First-principles data

crystal; case; functional; remark; unrelaxed removal energy of neutral SiH (all atoms fixed) [eV]
Si(100)-(2×1), with one NH2 and one H on each dimer, and every NH2 on the same side of the row; recoil ejection of SiH from the surface, 1.18 nm² cell, 0 K, initial velocity along the outward normal given to the whole SiH unit, which is anchored by 3 Si-Si bonds and whose Si sits 2.28 Å below the top atom; HSE06 on r2SCAN geometries; the same calculation in r2SCAN missed its lab check on differences between elements' cohesive energies; 7.11